Simulation summary

At the the study of a defect in HSE06 (with r²SCAN's lattice and size correction) level, an antimony dopant on a zirconium site in monoclinic zirconia shows a donor level below the CBM (HSE06) of 2.08 eV, an E_A − E_VBM of the defect (HSE06) of 3.17 eV and a deepest defect transition level measured from the nearer of the VBM and CBM (HSE06) of 2.08 eV.

According to r2SCAN, chromium germanium telluride [R-3] has a ρ of 5.65 g/cc, an energy relative to competing phases of -53 meV/atom and an atomization energy per atom of 3.15 eV/atom. Experimentally, CrGeTe3 (R-3) has a density of 6.091 g/cm³ (trigonal, 293 K, calculated from X-ray cell).

At the r2SCAN level, Y₅Ge₄ [Cmce] shows a mean E_vac for a set of vacancies of 1.58 eV.

At the a learned potential, on slabs that it relaxed and DFT didn't level, Hf₅GaSn₃ [P6₃/mcm] shows an area-weighted surface energy of the Wulff shape (MLIP-relaxed slabs, no DFT relaxation) of 1.81 J/m², a fractional contribution of the dominant facet family to the Wulff surface area, using MLFF-relaxed rather than DFT-relaxed slabs of 41.8 %, an equilibrium morphology flatness from MLFF-optimised slabs without DFT re-optimisation of 1, an elongation of the equilibrium crystal shape from slabs relaxed with a machine-learned potential rather than DFT of 1.03 and a sphericity Ψ of the Wulff construction from slabs optimized with a machine-learned interatomic potential and not with DFT of 0.95.

According to r2SCAN, Zr₂InC MAX phase has a crystal elongation from the Wulff construction of 1.03, a flatness of the equilibrium crystal shape of 1, a fractional area of the dominant set of symmetry-equivalent faces on the Wulff polyhedron of 46 %, a ⟨γ⟩_Wulff of 1.816 J/m², a formation energy E_f of 5 nm NPs of -0.563 eV/atom and a sphericity of the equilibrium crystal shape of 0.93.

According to r2SCAN, Sc₂Hf₃N₄ [P-3m1] has a net spin moment of 0.0 μB per atom.

At the r2SCAN level, a (0001) slab of YZnPO [R-3m] shows an ionization potential (IP) of 4.4 eV.

At the r2SCAN level, CdZnTe₂ [P-4m2] shows a theoretical minimum direct band gap of 1.35 eV.

At the HSEsol level, MgSnAsP [I212121] shows a net spin moment of 0.0 μB per atom.

At the r2SCAN level, a (1 1 1) slab of ScCo₃C [Pm-3m] shows a surface energy per unit area of 2.3 J/m².

At the r2SCAN level, Ba₁₅VGe₁₆Si₁₆ [P1] shows a B_0 of 51 GPa.

According to r²SCAN+rVV10, the (001) surface of Au6InAl2 [C2/c] has a surface energy per unit area of 1.0 J/m².

According to r²SCAN+D4, rhombohedral Bi2Te3 [R-3m] has an exfoliation energy normalised by in-plane area of 15.6 meV/Å² and an exfoliation energy without dispersion correction of 5.2 meV/Å².

At the r2SCAN level, RuCu₂Zn₅ [I4/mmm] shows a V/N of 13 Å3/atom.

According to r²SCAN, against HSE06's band edges, a nickel dopant on an indium site in cubic indium oxide has a donor level below the CBM of 0.93 eV, an acceptor transition level relative to the valence band maximum of 2.03 eV, a trap depth of the deepest defect level, relative to the nearest band edge of 0.93 eV, a defect emission peak energy of 0.95 eV and a defect capture barrier E_b (classical) of 0.32 eV.

According to r2SCAN, Nb₂As₄O₁₅ [P2₁] has a B_0 of 33 GPa.